DFT results

We ran PET-OMat-S (machine-learned potential) on trigonal indium scandium aluminum arsenide In2ScAlAs4 in P3m1, No. 156 and found that its lowest Γ-point phonon frequency excluding acoustic modes (imaginary reported as negative) is 30.32 cm⁻¹. We ran PBE+D3(BJ) on rhombohedral ScSbSTe2 in R3m, No. 160 and found that its V/N is 27 Å3/atom. We ran revTPSS on hexagonal Au-Ag-Sn compound Au3Ag3Sn2 in P-6m2, No. 187 and found that its DOS within ~0.2 eV of EF is 0.258 states/eV per atom. When double perovskite Ba2ScNbO6 in Fm-3m is calculated with LDA, the formation energy from the elements is -3.5 eV atom⁻¹. We ran PET-OMat-S (machine-learned potential) on trigonal Ir-Cu-Al compound IrCuAl3 in P3m1, No. 156 (remark: without LO-TO splitting) and found that its highest optical phonon frequency at Γ is 366 cm⁻¹. When rhombohedral cobalt aluminum boride CoAl2B6 in R-3m, No. 166 is calculated with PBE, the DOS within ~0.2 eV of EF is 0.345 states/eV per atom, the spin polarisation of the electronic states near the Fermi level is -47.08 % and the maximum local spin moment is 1.470 Bohr magnetons. We ran optB88-vdW on tetragonal GeBiGaSe4 in I-4m2, No. 119 and found that its DOS within ~0.2 eV of EF is 0.307 states/eV per atom. When hexagonal Na-Au-Hg compound NaAuHg in P-6m2, No. 187 is calculated with RPBE, the Debye temperature ΘD from the average sound velocity is 134.2 K.